First-principles data

Crystal; Space group; Theory; Remark; Result
TlC2O2; C2/m; r²SCAN; -; cell volume per atom 16.8 A^3/atom
AuK5As2; P63/mmc, No. 194; HSE06; -; calculated smallest direct gap 1.10 eV
Ac2CaTe4; I-42d, No. 122; r2SCAN+rVV10; -; "D_calc 6.94 g/cm^3; energy relative to the most stable decomposition products 16 meV atom⁻¹; energy of cohesion 4.75 eV per atom"
Bi4Ba3RbO12; Im-3m, No. 229; r²SCAN; -; "Ep,mid/Ep,max of the three principal plasma energies 1; avg. imaginary dielectric constant from band-to-band transitions (800–2500 nm) 1.1; spectrally averaged (700–1350 nm) volume-normalised absorption of a small nanosphere in water 42.2 μm² per μm³; spectrally averaged (400–700 nm) volume-normalised absorption of a small nanosphere in water 7.9 μm² per μm³"
K2PtI4; P4/mmm; r²SCAN; -; enthalpy of formation -1.04 eV per atom
B1 niobium(IV) carbide; -; r²SCAN; -; "avg. imaginary dielectric constant from band-to-band transitions (800–2500 nm) 14.4; spectrally averaged (700–1350 nm) volume-normalised absorption of a small nanosphere in water 6.5 μm² per μm³; spectrally averaged (400–700 nm) volume-normalised absorption of a small nanosphere in water 19.4 μm² per μm³"
LiGe2N3; Cmc21; HSE06; -; calculated energy gap 2.97 eV
AuCs4Cl3; P4/mmm, No. 123; r2SCAN+rVV10; -; cell volume per atom 34.9 A^3/atom
Zr5Li2Se8; C2/m, No. 12; r²SCAN; -; "Ep,mid/Ep,max of the three principal plasma energies 0.98; avg. imaginary dielectric constant from band-to-band transitions (800–2500 nm) 19.4; spectrally averaged (700–1350 nm) volume-normalised absorption of a small nanosphere in water 15.7 μm² per μm³; spectrally averaged (400–700 nm) volume-normalised absorption of a small nanosphere in water 21.1 μm² per μm³"
PtPbO3; Cmcm, No. 63; a learned potential, which relaxed it where DFT didn't; -; "equilibrium volume predicted by a machine-learned interatomic potential 12.81 A^3/atom; formation energy E_f from a purely MLIP-based relaxation -0.824 eV per atom; energy above the hull after geometry optimization with a machine-learning force field alone 23 meV atom⁻¹"
ZrLu2O5; I-4m2, No. 119; r²SCAN; without LO-TO splitting; highest optical phonon frequency at Γ 667 1/cm
AlLuCO; P3m1, No. 156; r²SCAN; -; "relative coherence contribution to the lattice thermal conductivity at 300 K (BTE, r2SCAN) 1 %; r2SCAN Boltzmann-transport lattice thermal conductivity anisotropy (highest/lowest direction) at 300 K 1.44; lowest principal lattice thermal conductivity at 300 K from the phonon Boltzmann equation with r2SCAN force constants 15.55 W/(m·K); r2SCAN Boltzmann-equation mean phonon linewidth relative to frequency at 300 K 1.1 %; r2SCAN-BTE phonon thermal conductivity at 300 K, maximised over all directions 22.38 W/(m·K); phonon mean-free-path at a normalised accumulated thermal conductivity of 0.5 at 300 K (Peierls–Boltzmann equation, r²SCAN) 90.9 nm"
actinium triiodide (AcI3); Cmcm, No. 63; r2SCAN+rVV10; -; cell volume per atom 41.2 A^3/atom
PdNiH2; R-3m, No. 166; r²SCAN; -; "maximum zone-center phonon frequency without the nonanalytic correction 807 1/cm; lowest optic-mode frequency ω_opt,min 56 1/cm; frequency ω for in-phase motion of hydrogen and its periodic copies 553 1/cm"
MnLiSe2; P-6m2, No. 187; r²SCAN; -; "RMS Fermi velocity vF,rms 5.01 10⁵ m/s; ωp↑² − ωp↓² (↑ majority spin, ↓ minority spin) 8.0 eV²"
scandium monoselenide (ScSe); P-6m2, No. 187; r²SCAN; -; magnetic moment 0.44 μB per atom